Calculated properties

tetragonal SnCaO2 (No. 99) / rev-vdW-DF2 (remark: doubtful: the cell is unstable against strain in DFT) / c11: 70.72 GPa / c12: 76.51 GPa / c13: 21.69 GPa / c33: 23.55 GPa / c44: 5.81 GPa
tetragonal ordered K0.5NaLi0.5O (No. 107) / DFT-PBEsol (remark: doubtful: the cell is unstable against strain in DFT) / c11: 64.73 GPa / c12: 0.86 GPa / c13: 25.32 GPa / c33: 62.04 GPa / c44: -6.27 GPa
rhombohedral AsFe2SbO6 (No. 160) / MACE-MPA-0 (machine-learned potential) (remark: not the ground state) / c11: 165.9 GPa / c12: 107.9 GPa / c13: 33.25 GPa / c33: 98.62 GPa / c44: -13.96 GPa
Ni (Im-3m) / DFT-PBEsol (remark: doubtful: the cell is unstable against strain in DFT) / c11: 162.9 GPa / c12: 246.2 GPa / c44: 171.4 GPa